| compound | space group | method | density [g/cm³] | energy above competing phases [meV/atom] |
|---|---|---|---|---|
| CaCr2O6 | No. 12 | r²SCAN+U | 3.79 | 191 |